Task: estimate the GFN1-xTB (tight binding) result for SnSi3Ge4 (space group P-43m).
Answer: transverse speed of sound in a polycrystal 2.736 km/s and elastic Debye temperature 315.6 K

Task: estimate the PBEsol result for Cl3LiN3Na2Sc3 (space group Cm).
Answer: transverse speed of sound in a polycrystal 3.653 km/s and elastic Debye temperature 485.5 K